With DFT-PBEsol, we obtain for Cd3BeSeTe3 (space group Cm, no. 8) an E_form of -0.37 eV atom⁻¹.
Calculations on Nb2TiWO8 (space group Cm, no. 8) with DFT-r2SCAN yield an E_form of -2.74 eV atom⁻¹.
Calculations on C17Fe5PtO16 (space group P-1, no. 2) with r²SCAN+rVV10 yield an E_form of -0.64 eV atom⁻¹.
Calculations on ZnSnPbTe3 (space group I4mm, no. 107) with r²SCAN+SOC yield an E_form of -0.24 eV atom⁻¹.
With DFT-PBEsol, we obtain for Zr3Rh2PdAl3 (space group P-62m) an E_form of -0.85 eV atom⁻¹.
With DFT-PBEsol, we obtain for HoSb2O4Cl (space group P4/mmm, no. 123) an E_form of -2.09 eV atom⁻¹.
Calculations on AlBa2O3Br (space group P4/nmm, no. 129) with DFT-PBEsol yield an E_form of -2.80 eV atom⁻¹.
With DFT-r2SCAN, we obtain for SnW2Se4Te2 (space group P3m1) (remark: doubtful: it includes the strain energy of another functional's geometry) an E_form of -0.31 eV atom⁻¹.
Calculations on GaZr2B (space group R-3m, no. 166) with r²SCAN+rVV10 yield an E_form of -0.55 eV atom⁻¹.
Calculations on In2Ge5 (space group R-3m, no. 166) with PET-OMat-S (machine-learned potential) yield an E_form of 0.23 eV atom⁻¹.
Calculations on D022 NbAl3 (space group I4/mmm) with WC yield an E_form of -0.43 eV atom⁻¹.
With DFT-r2SCAN, we obtain for MoHf4N4 (space group I4/m, no. 87) an E_form of -1.57 eV atom⁻¹.